DFT results

r2SCAN predicts that BeNi4Si in Pmn21 has a theoretical density of 7.54 g/cm^3, a formation energy ΔEcp relative to the most competing phases of 20 meV atom⁻¹, a cohesive energy of 4.94 eV per atom and a N(EF) of 0.60 per eV per atom. r2SCAN+rVV10 gives CoOF (cobalt oxyfluoride) in P3m1 a formation enthalpy of -1.59 eV per atom. r2SCAN gives PdCaGe in P213 a V/N of 22.5 A^3/atom. HSE06 predicts that AcRbS2 in P63mc has a theoretical VBM–CBM gap of 3.90 eV. r2SCAN gives AsSeS in Fdd2 a V/N of 34.6 A^3/atom. HSE06 gives Li2SrGeO4 (lithium strontium germanate) in Ama2 a net magnetic moment μ of 0.00 μ_B/atom. r2SCAN+U predicts that FeO2 (iron dioxide) in Pbca has a modulus of rigidity (G) of 75.1 GPa and an E-modulus of 199 GPa. r2SCAN+rVV10 predicts that BiNaCs2I6 in I4/m has a formation enthalpy of -1.23 eV per atom.